Calculated properties

| Crystal | Space group | Method | Result |
|---|---|---|---|
| Rb2Ge3P3 | C2/m | r2SCAN+rVV10 | hole mass 2° off the a-axis 0.78 m_0; hole effective mass along the b axis 2.4 m_0; effective mass of holes at 2° to the ab-plane normal 6.2 m_0 |
| rhombohedral BaSiH₆ | R-3m | r²SCAN | hole effective mass in the ab plane 0.98 m_0; hole effective mass along the c axis 1.0 m_0 |
| AuBrF2 | C2/m | r2SCAN+rVV10 | hole effective mass along the b axis 4.2 m_0; hole mass 2° off the a-axis 4.3 m_0; effective mass of holes at 2° to the ab-plane normal 11 m_0 |
| hexagonal CsNdS₂ (cesium neodymium sulfide) | P6₃/mmc | r2SCAN+rVV10 | hole effective mass in the ab plane 1.1 m_0; hole effective mass along the c axis 7.7 m_0 |
| Ba2ZnN2 | I4/mmm | r²SCAN | hole effective mass in the ab plane 0.73 m_0; hole effective mass along the c axis 2.7 m_0 |
| trigonal BaRuZnH₆ (barium ruthenium zinc hydride) | P312 | r²SCAN | hole effective mass in the ab plane 11 m_0; hole effective mass along the c axis 2.2 m_0 |
| monoclinic Na₂Tl₂Se₃ (sodium thallium selenide) | C2/m | r2SCAN+rVV10 | effective mass of holes at 22° to the ab-plane normal 0.25 m_0; hole effective mass along the b axis 1.4 m_0; m_h* along [10−1] 2.9 m_0 |
| tetragonal In₂AlSb₃ (indium aluminum antimonide) | I-4m2 | r2SCAN+rVV10 | hole effective mass in the ab plane 0.29 m_0; hole effective mass along the c axis 0.36 m_0 |